Calculated properties

Calculations on orthorhombic FeTeSe [Pmn21] with rSCAN (remark: doubtful: it includes the strain energy of another functional's geometry) yield an E_form of -0.18 eV/atom.
With DFT (LDA), we obtain for GaAlN2 [P3m1] (remark: doubtful: it includes the strain energy of another functional's geometry) an E_form of -1.27 eV/atom.
With DFT-PBE, we obtain for tetragonal Y2PBr2Cl [P4/mmm] (remark: doubtful: it includes the strain energy of another functional's geometry) an E_form of -1.62 eV/atom.
With SevenNet-l3i5 (machine-learned potential), we obtain for a 2D sheet of monoclinic ordered In0.5Ga0.5Se [Cm] (1L nanosheet) (remark: doubtful: it includes the strain energy of another functional's geometry) an E_form of -0.52 eV/atom.
Calculations on monoclinic Ga4PAsSb2 [Cm] with PET-OMat-S (machine-learned potential) yield an E_form of -0.22 eV/atom.
Calculations on rhombohedral Zr5C2N3 [R-3m] with BLYP (remark: doubtful: it includes the strain energy of another functional's geometry) yield an E_form of -1.58 eV/atom.
With WC, we obtain for HfNiSi2 [Pmn21] (remark: doubtful: it includes the strain energy of another functional's geometry) an E_form of -0.64 eV/atom.
Calculations on monoclinic In4SnGeSi2O14 [Cm] with LAK (remark: doubtful: it includes the strain energy of another functional's geometry) yield an E_form of -2.26 eV/atom.
With PET-OMat-S (machine-learned potential), we obtain for orthorhombic TiTaGe2Si2 [F222] an E_form of -0.40 eV/atom.
Calculations on a 2D sheet of rhombohedral germanium selenide (1L nanosheet) with DFT-PBEsol (remark: doubtful: it includes the strain energy of another functional's geometry) yield an E_form of -0.11 eV/atom.
Calculations on triclinic AlInGaSb3 [P1] with WC (remark: doubtful: it includes the strain energy of another functional's geometry) yield an E_form of -0.09 eV/atom.
Calculations on PtNiSi2 [Pm] with PET-OMat-S (machine-learned potential) yield an E_form of -0.56 eV/atom.
With PET-OMat-S (machine-learned potential), we obtain for orthorhombic ordered CoBr0.5Cl2.5 [Amm2] (remark: doubtful: it includes the strain energy of another functional's geometry) an E_form of -0.74 eV/atom.
With r²SCAN+rVV10, we obtain for monoclinic zinc tungstate [C2/c] an E_form of -2.12 eV/atom. As measured, ZnWO4 (monoclinic, P2/c) has a formation enthalpy of -1273.8 kJ/mol (298 K).
With r²SCAN+D3(BJ), we obtain for orthorhombic W2TiMoSe8 [Pmm2] an E_form of -0.75 eV/atom.
Calculations on rhombohedral AlGaO3 [R3c] with DFT-PBE (remark: doubtful: it includes the strain energy of another functional's geometry) yield an E_form of -2.36 eV/atom.
With MACE-MPA-0 (machine-learned potential), we obtain for tetragonal Sr3Hg2 [P4/mbm] an E_form of -0.45 eV/atom.
Calculations on orthorhombic ordered Zr0.5Ti0.5Si2 [F222] with DFT-r2SCAN (remark: doubtful: it includes the strain energy of another functional's geometry) yield an E_form of -0.48 eV/atom.
Calculations on Ge3SiO8 [Pmmm] with MACE-MPA-0+D3(BJ) (machine-learned potential) yield an E_form of -2.12 eV/atom.
With DFT-r2SCAN, we obtain for hexagonal Pd3IrCo12 [P-6m2] (remark: doubtful: it includes the strain energy of another functional's geometry) an E_form of 0.07 eV/atom.
With DFT-PBEsol, we obtain for orthorhombic PtNiGe2 [Pmn21] an E_form of -0.42 eV/atom.
Calculations on orthorhombic Sc3SN2 [Immm] with DFT-PBEsol yield an E_form of -2.02 eV/atom.
With PBE+D3, we obtain for orthorhombic In4Ga2Al2Sb3As5 [Amm2] (remark: doubtful: it includes the strain energy of another functional's geometry) an E_form of -0.23 eV/atom.
With DFT-PBEsol, we obtain for Zn2CdS3 [Cmc21] (remark: doubtful: it includes the strain energy of another functional's geometry) an E_form of -0.75 eV/atom.